Formula, Case, Method, Remark, Result
Ag migration along the hcp Ru (101̄1)[12̄10] symmetric tilt GB, -, DFT (r2SCAN), this method missed its lab check, ΔE_sub of Ag relative to the most stable Ag state there 0.00 eV; energy of the Ag–vacancy pair on the Ru lattice sites above the Ag ground-state configuration there 1.46 eV
Ag diffusion along the coincidence interface of Cu(111) with N-terminated wurtzite AlN(000-1), "13:9 coincidence cell, rotation angle 13.9°, AlN strained by -2.2% and -2.2%", RPBE, the same calculation in r2SCAN missed its lab check; an idealized interface; the cell's two interfaces act on each other across the thin layer, "ΔE_sub of Ag relative to the most stable Ag state there 0.00 eV; energy of the Ag–vacancy pair on the Cu lattice sites above the Ag ground-state configuration there 0.13 eV; relative energy of the Ag interstitial or interstitialcy, referenced to the most stable Ag state there 0.14 eV"